First-principles data

GeAsP (Pbam) (temperature: 900, bands: hse06, carriers: holes, doping: 19) was studied in AMSET without the carriers' screening of phonons (r2SCAN's bands fitted to HSE06's, with spin-orbit coupling), where its Fröhlich scattering rate for holes in the pristine material at 900 K equals 30.8 per ps and its S (AMSET, p = 10¹⁹ cm⁻³, T = 900 K) equals 496 μV K⁻¹.
Sn$_{15}$Al$_{3}$NaK$_{2}$ (P1, #1) (temperature: 900, bands: hse06, carriers: holes, doping: 19) was studied in AMSET without the carriers' screening of phonons (r2SCAN's bands fitted to HSE06's, with spin-orbit coupling), where its Fröhlich scattering rate for holes in the pristine material at 900 K equals 60.6 per ps and its S (AMSET, p = 10¹⁹ cm⁻³, T = 900 K) equals 476 μV K⁻¹.